DFT results

## orthorhombic perovskite LaInO3, single point on the r2SCAN geometry
an optimally tuned hybrid with spin-orbit coupling results
calculated band gap: 4.8 eV

## wulfenite (PbMoO4) [I41/a, #88], single point on the r2SCAN geometry
G₀W₀@HSE06 results
calculated minimum direct band gap: 4.76 eV